First-principles data

Q: What does r2SCAN meta-GGA give for ScZrAg4 (P4/mmm, #123)?
A: The mean Bader charge (Sc) is 1.58 e, the mean Bader charge (Zr) is 1.50 e and the mean Bader charge (Ag) is -0.77 e.

Q: What does r2SCAN meta-GGA give for Sc4PdPtCu2 (R-3m, #166)?
A: The mean Bader charge (Sc) is 1.58 e, the mean Bader charge (Pd) is -1.84 e, the mean Bader charge (Pt) is -2.31 e and the mean Bader charge (Cu) is -1.08 e.

Q: What does r2SCAN meta-GGA give for ErIrSn (P-62m)?
A: The mean Bader charge (Er) is 1.63 e, the mean Bader charge (Ir) is -1.76 e and the mean Bader charge (Sn) is 0.13 e.

Q: What does r2SCAN meta-GGA give for CaSc2Mg3 (P4/mmm, #123)?
A: The mean Bader charge (Ca) is 1.19 e, the mean Bader charge (Sc) is 0.85 e and the mean Bader charge (Mg) is -0.96 e.

Task: estimate the r2SCAN meta-GGA result for Pd7Ag5 (Pmm2, #25).
Answer: mean Bader charge (Pd) -0.08 e and mean Bader charge (Ag) 0.12 e

Task: estimate the r2SCAN meta-GGA result for La3Pt3Ga8 (C2/m, #12).
Answer: mean Bader charge (La) 1.48 e, mean Bader charge (Pt) -1.43 e and mean Bader charge (Ga) -0.02 e

Task: estimate the r2SCAN meta-GGA result for LaYAu4 (P4/mmm).
Answer: mean Bader charge (La) 1.61 e, mean Bader charge (Y) 1.83 e and mean Bader charge (Au) -0.86 e

Task: estimate the r²SCAN+rVV10 result for RbPdVS4 (I4/mcm, #140).
Answer: mean Bader charge (Rb) 0.84 e, mean Bader charge (Pd) 0.33 e, mean Bader charge (V) 1.58 e and mean Bader charge (S) -0.69 e

Q: What does r2SCAN meta-GGA give for Sc7C5 (C2/m, #12)?
A: The mean Bader charge (Sc) is 1.64 e and the mean Bader charge (C) is -2.29 e.

Task: estimate the r²SCAN+rVV10 result for BaTaSbS6 (P312, #149).
Answer: mean Bader charge (Ba) 1.58 e, mean Bader charge (Ta) 2.26 e, mean Bader charge (Sb) 1.78 e and mean Bader charge (S) -0.94 e

Task: estimate the r2SCAN meta-GGA result for FeRhPdCu (F-43m, #216).
Answer: mean Bader charge (Fe) 0.76 e, mean Bader charge (Rh) -0.45 e, mean Bader charge (Pd) -0.46 e and mean Bader charge (Cu) 0.16 e

Task: estimate the r2SCAN meta-GGA result for Sr3Pt3Ga2 (Pnma, #62).
Answer: mean Bader charge (Sr) 1.36 e, mean Bader charge (Pt) -1.52 e and mean Bader charge (Ga) 0.23 e

Task: estimate the r2SCAN meta-GGA result for Sr5Si7 (P-62m).
Answer: mean Bader charge (Sr) 1.31 e and mean Bader charge (Si) -0.93 e

Task: estimate the r2SCAN meta-GGA result for Hf2Zr3Zn3 (Immm).
Answer: mean Bader charge (Hf) 0.15 e, mean Bader charge (Zr) 1.04 e and mean Bader charge (Zn) -1.14 e

Task: estimate the r2SCAN meta-GGA result for CrAu14Ge (Amm2, #38).
Answer: mean Bader charge (Cr) 0.99 e, mean Bader charge (Au) -0.09 e and mean Bader charge (Ge) 0.31 e

Task: estimate the r²SCAN+rVV10 result for Ba4TiP4 (P4_2/nmc, #137).
Answer: mean Bader charge (Ba) 1.34 e, mean Bader charge (Ti) 1.49 e and mean Bader charge (P) -1.71 e

Q: What does r²SCAN+U give for Rb4CuSi2O7 (P-1)?
A: The mean Bader charge (Rb) is 0.86 e, the mean Bader charge (Cu) is 1.06 e, the mean Bader charge (Si) is 3.29 e and the mean Bader charge (O) is -1.59 e.

Q: What does r²SCAN+U give for SrCaMnGaO5 (C2, #5)?
A: The mean Bader charge (Sr) is 1.61 e, the mean Bader charge (Ca) is 1.60 e, the mean Bader charge (Mn) is 1.82 e, the mean Bader charge (Ga) is 1.86 e and the mean Bader charge (O) is -1.37 e.

Task: estimate the r2SCAN meta-GGA result for MgHfIrPt (I-4m2, #119).
Answer: mean Bader charge (Mg) 1.61 e, mean Bader charge (Hf) 1.82 e, mean Bader charge (Ir) -1.75 e and mean Bader charge (Pt) -1.68 e

Q: What does r2SCAN meta-GGA give for RhCu2Zn4 (Cmmm)?
A: The mean Bader charge (Rh) is -0.74 e, the mean Bader charge (Cu) is -0.15 e and the mean Bader charge (Zn) is 0.26 e.

Task: estimate the r²SCAN+U+rVV10 result for Rb3Hg2NiCl9 (P-3m1).
Answer: mean Bader charge (Rb) 0.89 e, mean Bader charge (Hg) 0.97 e, mean Bader charge (Ni) 1.18 e and mean Bader charge (Cl) -0.64 e

Q: What does r2SCAN meta-GGA give for VNiRhGa (I-4m2, #119)?
A: The mean Bader charge (V) is 1.13 e, the mean Bader charge (Ni) is -0.34 e, the mean Bader charge (Rh) is -0.98 e and the mean Bader charge (Ga) is 0.19 e.

Task: estimate the r²SCAN+rVV10 result for WMo3Te4Se4 (P3m1, #156).
Answer: mean Bader charge (W) 0.69 e, mean Bader charge (Mo) 0.94 e, mean Bader charge (Te) -0.32 e and mean Bader charge (Se) -0.56 e

Task: estimate the r2SCAN meta-GGA result for orthorhombic MnCoSi (Pnma, #62).
Answer: mean Bader charge (Mn) 0.72 e, mean Bader charge (Co) -0.70 e and mean Bader charge (Si) -0.02 e